First-principles data

tetragonal ZrTiNbN3 in I4mm, under biaxial strain of +0.5% in the (001) plane / PBE / V/N 11.0 Å³/atom
hexagonal RhCo in P-6m2 / PBE (remark: without LO-TO splitting) / highest optical phonon frequency at Γ 259 cm⁻¹
monoclinic Sc2GaAl2N5 in C2/m, in the unit cell of Sc2InAl2N5 / rev-vdW-DF2 / me* 0.49 m_e
tungsten ditelluride, atomically thin sheet / revPBE / EA 3.58 eV
α-PbO2-type germanium dioxide / GLLB-SC / direction-averaged hole mass mh (harmonic mean) 0.962 m_e
Zr2SiPb in Pmn21, on the lattice of Zr2SiGe / PBEsol / average nearest-neighbour interatomic distance 2.631 Å / mean distance between the lead site and the 9 closest atoms 2.775 Å
rhombohedral ordered GaAs0.8Sb0.2 in R3m / PBE / formation energy per atom -0.29 eV per atom
rhombohedral InGaAl2O6 in R3, [0001] axis strained uniaxially by +2% / PET-OMAD-S (machine-learned potential) / E_strained − E_unstrained 3.397 meV atom⁻¹ / σ (uniaxial, tension positive) 5.433 GPa
monoclinic NaKH2O2 in Pm / SevenNet-l3i5 (machine-learned potential) / V/N 14.6 Å³/atom
tetragonal AlIn2GaAs4 in P-42m, +1.6% axial strain along [001] at fixed cross-section / rSCAN / direction-averaged hole mass mh (harmonic mean) 0.101 m_e
rhombohedral BAlAsBi in R3m / PBEsol (remark: doubtful: the gap is so narrow that the bands may be inverted) / direction-averaged hole mass mh (harmonic mean) 0.066 m_e
orthorhombic ordered Zr0.25Ti0.75N in Cmmm / PBE / N(E) within ~0.4 eV of EF 0.418 states/eV per atom
HfSnS2Se2, atomically thin sheet, uniaxial strain of +1% parallel to the shortest primitive vector / r²SCAN (remark: doubtful) / VBM depth below vacuum 6.32 eV
Pd4C in Pm-3m / LDA (remark: doubtful: it includes the strain energy of another functional's geometry) / formation energy per atom 0.30 eV per atom
rhombohedral PbGeP2 in R3m / rev-vdW-DF2 (remark: doubtful: the gap is so narrow that the bands may be crossed or inverted) / calculated band gap 0.09 eV
orthorhombic Sr2GdMn3O7 in Pmmm / PBE+U / net magnetic moment μ 1.54 μ_B/atom